Simulation summary

* zinc-blende BeSe (F-43m): DFT-r2SCAN single-axis r.m.s. amplitude of vibration of Be at 0 K 6.7 pm, single-axis r.m.s. amplitude of vibration of Be at 300 K 9.2 pm, single-axis r.m.s. amplitude of vibration of Se at 0 K 3.9 pm, single-axis r.m.s. amplitude of vibration of Se at 300 K 7.6 pm
* SrMg<sub>12</sub> (I4/mmm): DFT-r2SCAN temperature coefficient of resistance (TCR) at 300 K 0.37 % per K, resistivity ρ at T = 77 K 1.9 uOhm cm, 300 K resistivity of a 8 nm line along the most conductive of the three axes 21 uOhm cm, electronic mean free path λ at T = 300 K weighted by contribution to the current 15 nm, Drude lifetime τ<sub>D</sub> at T = 300 K 19 fs, Wiedemann–Franz electronic thermal conductivity at 300 K 57 W m-1 K-1